the reaction MoCl5* → MoCl4* + Cl* on Mo(110) precovered with 3.6 C2H5 per nm², 1.12 nm² cell
functional: harmonic transition-state theory on optB88-vdW//rev-vdW-DF2
remark: the same calculation in rev-vdW-DF2 missed its lab check on clean surfaces' barriers; the layer rearranges into a higher form than its reference, and a lower one may exist; it may split as it lands; only an estimate, as no saddle converged; may be too fast, as any rise to the separated fragments isn't counted; further bonds break past the saddle
log10 of the forward rate constant in s⁻¹ (200 °C): 9.9
log10 of the forward rate constant in s⁻¹ (300 °C): 10.4
log10 of the forward rate constant in s⁻¹ (400 °C): 10.7

the reaction RuOF* → RuF* + O* on Ru(0001) precovered with 3.9 O per nm², 1.02 nm² cell
functional: harmonic transition-state theory on optB88-vdW//rev-vdW-DF2
remark: the same calculation in rev-vdW-DF2 missed its lab check on clean surfaces' barriers
log10 of the forward rate constant in s⁻¹ (200 °C): 9.4
log10 of the forward rate constant in s⁻¹ (300 °C): 10.1
log10 of the forward rate constant in s⁻¹ (400 °C): 10.5
log10 of the backward rate constant in s⁻¹ (300 °C, per site at unit coverages): 8.4